Within PBEsol on HSE06 geometries, an O vacancy with 2 N in place of 2 O beside it (charge 0; 1.0 Å into the amorphous InGaZnO4 from the interface; nearest its centre are In at 2.1 Å, In at 2.5 Å and N at 2.5 Å) in a stack of amorphous SiO2 film on amorphous InGaZnO4 (remark: atoms' shifts narrowly missed their lab check; one small model of the interface; includes a wider rearrangement of the stack) is found to have a defect-induced O 1s core-level binding-energy shift without final-state effects, for an individual atom 3.3 Å from the defect centre of -0.09 eV, a defect-induced Zn 2p core-level binding-energy shift without final-state effects, for an individual atom 3.3 Å from the defect centre of -0.33 eV, a defect-induced Zn 2p core-level binding-energy shift without final-state effects, for an individual atom 3.4 Å from the defect centre of -0.10 eV, a defect-induced Ga 2p core-level binding-energy shift without final-state effects, for an individual atom 3.4 Å from the defect centre of 0.17 eV, an initial-state O 1s BE shift due to the defect for the atom with the lower of 2 distinct values 3.8 Å from its center of -0.77 eV and an initial-state O 1s BE shift due to the defect for the atom with the higher of 2 distinct values 3.8 Å from its center of -0.23 eV.
Within ωB97M-V//ωB97X-D3(BJ), the gas-phase dissociation P(NH2)(OtBu)2⁺ → P(OtBu)2⁺ + NH2 (remark: not checked against measurements) is found to have a ΔE_diss(0 K) of 2.01 eV.